{"compound": "Ag-doped tetragonal (P42/nmc) HfO2 with Ag on 6.25% of cation sites and compensating vacancies on 4.69% of O sites", "system": "unstressed, disorder represented by a single Hf30Ag2O61 quasirandom cell", "method": "GGA-PBEsol", "remark": "not checked against measurements; the tetragonal cell is distorted, and is tetragonal only on average", "shortest edge of the pseudocubic cell [Å]": 5.081, "middle edge of the pseudocubic cell [Å]": 5.085, "longest edge of the pseudocubic cell [Å]": 5.124}
{"compound": "t-phase Hf0.5Zr0.5O2 (space group P42/nmc) with 6.25 cation% Ga and 6.25 cation% P", "system": "unstressed, disorder represented by a single Hf14Zr14Ga2P2O64 quasirandom cell", "method": "DFT-LDA", "remark": "not checked against measurements; the tetragonal cell is distorted, and is tetragonal only on average", "shortest edge of the pseudocubic cell [Å]": 4.998, "middle edge of the pseudocubic cell [Å]": 5.028, "longest edge of the pseudocubic cell [Å]": 5.136}
{"compound": "t-phase Hf0.5Zr0.5O2 (space group P42/nmc) with 9.38 cation% La and 9.38 cation% V", "system": "unstressed, disorder represented by a single Hf13Zr13La3V3O64 quasirandom cell", "method": "r²SCAN+rVV10", "remark": "not checked against measurements; the tetragonal cell is distorted, and is tetragonal only on average", "shortest edge of the pseudocubic cell [Å]": 5.119, "middle edge of the pseudocubic cell [Å]": 5.152, "longest edge of the pseudocubic cell [Å]": 5.215}
{"compound": "polar orthorhombic (Pca21) ZrO2", "system": "clamped to the polar phase's (101) plane at 0% biaxial strain, in its own lowest orientation", "method": "r²SCAN+rVV10", "remark": "not checked against measurements", "shortest edge of the pseudocubic cell [Å]": 5.061, "middle edge of the pseudocubic cell [Å]": 5.083, "longest edge of the pseudocubic cell [Å]": 5.271}
{"compound": "(Sc, P):Hf0.5Zr0.5O2, antipolar orthorhombic Pbca, Sc/(all cations) = 9.38%, P/(all cations) = 9.38%", "system": "unstressed, disorder represented by a single Hf13Zr13Sc3P3O64 quasirandom cell", "method": "r²SCAN", "remark": "not checked against measurements", "shortest edge of the pseudocubic cell [Å]": 4.991, "middle edge of the pseudocubic cell [Å]": 5.102, "longest edge of the pseudocubic cell [Å]": 5.246}
{"compound": "t-phase HfO2 (P42/nmc) doped with 6.25% La (cation-site basis) and 3.12% H (anion-site basis)", "system": "unstressed, disorder represented by a single Hf30La2O62H2 quasirandom cell", "method": "GGA-PBEsol", "remark": "not checked against measurements; the tetragonal cell is distorted, and is tetragonal only on average", "shortest edge of the pseudocubic cell [Å]": 5.091, "middle edge of the pseudocubic cell [Å]": 5.126, "longest edge of the pseudocubic cell [Å]": 5.144}
{"compound": "cation-codoped polar orthorhombic Hf0.5Zr0.5O2 containing La (6.25% of cation sites) and Ta (6.25% of cation sites)", "system": "polar-phase (001) in-plane lattice, ε∥ = 0%, this phase in its lowest-energy epitaxial orientation, single quasirandom Hf14Zr14La2Ta2O64 supercell", "method": "DFT-LDA", "remark": "not checked against measurements", "shortest edge of the pseudocubic cell [Å]": 5.035, "middle edge of the pseudocubic cell [Å]": 5.050, "longest edge of the pseudocubic cell [Å]": 5.216}
{"compound": "antipolar orthorhombic (Pbca) HfO2 with La on 3.12% of the cation sites and H on 1.56% of the anion sites", "system": "stress-free, one quasi-random Hf31LaO63H cell", "method": "r²SCAN", "remark": "not checked against measurements", "shortest edge of the pseudocubic cell [Å]": 5.025, "middle edge of the pseudocubic cell [Å]": 5.081, "longest edge of the pseudocubic cell [Å]": 5.240}
{"compound": "(Ba, Nb):HfO2, antipolar orthorhombic Pbca, Ba/(all cations) = 6.25%, Nb/(all cations) = 12.5%", "system": "unstressed, disorder represented by a single Hf26Nb4Ba2O64 quasirandom cell", "method": "DFT-LDA", "remark": "not checked against measurements", "shortest edge of the pseudocubic cell [Å]": 4.983, "middle edge of the pseudocubic cell [Å]": 5.034, "longest edge of the pseudocubic cell [Å]": 5.209}
{"compound": "antipolar orthorhombic (Pbca) ZrO2 with Sc on 3.12% of the cation sites and Cl on 1.56% of the anion sites", "system": "stress-free, one quasi-random Zr31ScO63Cl cell", "method": "GGA-PBEsol", "remark": "not checked against measurements", "shortest edge of the pseudocubic cell [Å]": 5.034, "middle edge of the pseudocubic cell [Å]": 5.082, "longest edge of the pseudocubic cell [Å]": 5.260}
{"compound": "vacancy-compensated Nd-doped Pca2₁ ZrO2, Nd on 6.25% of cation sites and vacancies on 1.56% of O sites", "system": "polar-phase (111) in-plane lattice, ε∥ = 0%, this phase in its lowest-energy epitaxial orientation, single quasirandom Zr30Nd2O63 supercell", "method": "r²SCAN", "remark": "not checked against measurements", "shortest edge of the pseudocubic cell [Å]": 5.098, "middle edge of the pseudocubic cell [Å]": 5.142, "longest edge of the pseudocubic cell [Å]": 5.306}
{"compound": "N-doped antipolar Pbca HfO2 (3.12% of anion sites) with charge-compensating vacancies on 1.56% of the O sites", "system": "epitaxially matched to polar-phase (111) at -2% in-plane biaxial strain, oriented to minimize its own energy, Hf32O61N2 cell", "method": "GGA-PBEsol", "remark": "not checked against measurements", "shortest edge of the pseudocubic cell [Å]": 4.959, "middle edge of the pseudocubic cell [Å]": 5.037, "longest edge of the pseudocubic cell [Å]": 5.178}